## ordered Cd₀.₅Zn₀.₅Se(112̄0) surface in P3m1, 6.3 Å film
DFT (PBEsol) results
E_vac − E_CBM: 4.06 eV

## AlN(101̄0) surface, 8.1 Å film
PBE+D3(BJ) results
computed band gap E_g: 2.59 eV
experiment: bulk AlN (wurtzite, P63mc): band gap 6.0 eV (300 K)

## ordered Sn₀.₅Ge₀.₅(110) surface in F4̄3m, 6.5 Å film, hydrogen-capped
PBE+D3(BJ) results
ionization potential: 4.59 eV

## SnSi₂GeO₈ in Pm
DFT (PBE) results
mean interatomic distance between silicon and its 6 nearest neighbouring atoms: 1.835 angstrom
mean interatomic distance between germanium and its 6 nearest neighbouring atoms: 1.912 angstrom

## YAlO3 in R-3c, (11-20) surface, 5.3 Å film
DFT (PBEsol) results
computed E_g (direct): 4.066 eV

## rhombohedral LaGaO₃ in R3̄c
DFT-LDA results
computed band gap E_g: 3.21 eV
experiment: LaGaO3 (orthorhombic perovskite, Pnma): band gap 4.4 eV

## Pb3Sn in P63/mmc
CHGNet 0.3.0 (machine-learned potential) results
remark: doubtful: it relaxed to a cell whose proportions differ from the given one's by over 8%
average volume per atom: 31.5 Å^3/atom

## ordered PtS₁.₅Te₀.₅, 2D slab
HSEsol results
remark: doubtful
ionization potential: 5.43 eV

## Cd₅HgSe₃Te₃(010) surface in Cm, 6.7 Å film
DFT (PBEsol) results
ionization potential: 5.33 eV

## H₂Cd₂O₂BrCl(112̄0) surface in P3m1, 7.4 Å film
r2SCAN meta-GGA results
E_vac − E_CBM: 3.94 eV

## D024 HfPd₃(0001) surface, 11.6 Å film
DFT (PBE) results
work function Φ: 4.88 eV

## rock salt ScP(001) surface, 15.8 Å film
PET-MAD-S 1.6 (machine-learned potential) results
surface energy per unit area: 0.86 J m-2